Calculated properties

MgGeZn2O4 (space group No. 156), at the lattice parameters of MgCdZn2O4 by MACE-MPA-0 (machine-learned potential) => lowest zone-center optical phonon frequency (negative if imaginary) 30.85 1/cm
fluorite-type MgF2 (space group Fm-3m) by PBE => lowest zone-center optical phonon frequency (negative if imaginary) 231.4 1/cm, average ε∞ 2.136, long-wavelength refractive index n∞ averaged over polarisation directions 1.462, Δn (ne − no) 0.000; vs experimental value: MgF2 (P42/mnm): refractive index = 1.38 (at 500 nm), size of the birefringence = 0.012 (single crystal, at 589.3 nm); MgF2 (rutile, P42/mnm): electronic permittivity = 1.9
ThPdSn (space group F-43m), on the lattice of ThNiSn by SevenNet-l3i5 (machine-learned potential) => lowest zone-center optical phonon frequency (negative if imaginary) 110.4 1/cm
lithium titanium molybdenum oxide Li2TiMoO6 (space group No. 25) by CHGNet 0.3.0 (machine-learned potential) (remark: doubtful: it relaxed to a cell whose proportions differ from the given one's by over 8%) => lowest zone-center optical phonon frequency (negative if imaginary) 78.13 1/cm
niobium tin carbide NbSnC2 (space group No. 115) by PBEsol => lowest zone-center optical phonon frequency (negative if imaginary) 118.2 1/cm
GeGa2Te4 (space group No. 119), at the lattice parameters of GeSc2Te4 by PET-MAD-S 1.6 (machine-learned potential) => lowest zone-center optical phonon frequency (negative if imaginary) -94.18 1/cm
NiCu2Al (space group F-43m) by rVV10 => lowest zone-center optical phonon frequency (negative if imaginary) 168.3 1/cm
BiScO3 (space group R-3c) by PBE => lowest zone-center optical phonon frequency (negative if imaginary) -141.9 1/cm
platinum palladium silicide PtPdSi (space group No. 216) by PBEsol => lowest zone-center optical phonon frequency (negative if imaginary) 181.1 1/cm
CoCu2 intermetallic (space group No. 139) by PBEsol => lowest zone-center optical phonon frequency (negative if imaginary) 154.6 1/cm
delafossite silver indium oxide (space group No. 166), (10-10)-plane biaxial strain: -1.2% by PET-OMAD-S (machine-learned potential) => lowest zone-center optical phonon frequency (negative if imaginary) 77.74 1/cm
Bi2OSCl2 (space group No. 115) by PBE+D3(BJ) => lowest zone-center optical phonon frequency (negative if imaginary) -81.78 1/cm
SiGe (space group P3m1), +0.75% biaxial strain in the (0001) plane by GFN1-xTB (tight binding) => lowest zone-center optical phonon frequency (negative if imaginary) 58.01 1/cm
rocksalt scandium(III) nitride, uniaxially strained by +1% along [001] by optB88-vdW => lowest zone-center optical phonon frequency (negative if imaginary) 248.9 1/cm
Pd4Ni3 intermetallic (space group No. 166) by MEAM (force field) => lowest zone-center optical phonon frequency (negative if imaginary) 46.40 1/cm
lanthanum palladium selenide LaPd3Se4 (space group No. 223) by PBE => lowest zone-center optical phonon frequency (negative if imaginary) -28.61 1/cm